Calculated properties

## amorphous InGaZnO4 of low density (5.24 g/cm³), O atom (neighbours Zn at 1.97 Å (which has 4 O), In at 2.07 Å (5 O), In at 2.21 Å (6 O); 2.57 Å from the defect) at interstitial H (charge 0; as H on metal; nearest metals Zn at 1.7 Å, Zn at 1.8 Å, In at 3.0 Å, Zn at 3.1 Å and Ga at 3.5 Å)
r2SCAN results
remark: a learned potential made the glass; the structure isn't a minimum in HSE06; this form is never the stable one in HSE06
s-orbital spin population in the atom's PAW sphere: 0.003 electrons
spin-up minus spin-down p occupancy of the atom's PAW sphere: 0.061 electrons